DFT results

Fe₂Ir [Cmcm] was studied in r²SCAN, where its elongation of the Wulff shape equals 1.03, its flatness of the equilibrium crystal shape equals 1.081, its largest {hkl} Wulff area fraction equals 32 %, its weighted surface energy γ̄ (Wulff shape) equals 2.49 J m⁻², its 5 nm particle formation energy equals 0.098 eV per atom and its Wadell sphericity of the Wulff polyhedron equals 0.96.
Within r²SCAN+rVV10, OSc₃Tl [Pm-3m] is found to have an elongation of the Wulff shape of 1, a flatness of the equilibrium crystal shape of 1, a largest {hkl} Wulff area fraction of 40 %, a weighted surface energy γ̄ (Wulff shape) of 1.411 J m⁻², a 5 nm particle formation energy of -1.387 eV per atom and a Wadell sphericity of the Wulff polyhedron of 0.95.
MgGeF6 [R-3] was studied in r²SCAN, where its elongation of the Wulff shape equals 1.06, its flatness of the equilibrium crystal shape equals 1, its largest {hkl} Wulff area fraction equals 99 %, its weighted surface energy γ̄ (Wulff shape) equals 0.48 J m⁻², its 5 nm particle formation energy equals -3.087 eV per atom and its Wadell sphericity of the Wulff polyhedron equals 0.81.
LuRu [Pm-3m] was studied in r²SCAN (remark: with most of the surface rearranged), where its elongation of the Wulff shape equals 1, its flatness of the equilibrium crystal shape equals 1, its largest {hkl} Wulff area fraction equals 85 %, its weighted surface energy γ̄ (Wulff shape) equals 1.799 J m⁻², its 5 nm particle formation energy equals -0.193 eV per atom and its Wadell sphericity of the Wulff polyhedron equals 0.96.
Within r²SCAN+rVV10, AsScTe [Pnma] is found to have an elongation of the Wulff shape of 1.13, a flatness of the equilibrium crystal shape of 1.07, a largest {hkl} Wulff area fraction of 32 %, a weighted surface energy γ̄ (Wulff shape) of 0.81 J m⁻², a 5 nm particle formation energy of -0.992 eV per atom and a Wadell sphericity of the Wulff polyhedron of 0.946.
Fe7Ni3 [C2/m] was studied in r²SCAN, where its elongation of the Wulff shape equals 1.04, its flatness of the equilibrium crystal shape equals 1.01, its weighted surface energy γ̄ (Wulff shape) equals 2.38 J m⁻², its 5 nm particle formation energy equals 0.180 eV per atom and its Wadell sphericity of the Wulff polyhedron equals 0.95.
Ba8Nb7O24 [P3m1] was studied in r²SCAN (remark: with most of the surface rearranged), where its elongation of the Wulff shape equals 1, its flatness of the equilibrium crystal shape equals 1.71, its largest {hkl} Wulff area fraction equals 47 %, its weighted surface energy γ̄ (Wulff shape) equals 0.76 J m⁻², its 5 nm particle formation energy equals -3.044 eV per atom and its Wadell sphericity of the Wulff polyhedron equals 0.84.
Within r²SCAN, AlMnTa [Imma] is found to have an elongation of the Wulff shape of 1, a flatness of the equilibrium crystal shape of 1.01, a largest {hkl} Wulff area fraction of 23 %, a weighted surface energy γ̄ (Wulff shape) of 2.384 J m⁻², a 5 nm particle formation energy of -0.037 eV per atom and a Wadell sphericity of the Wulff polyhedron of 0.97.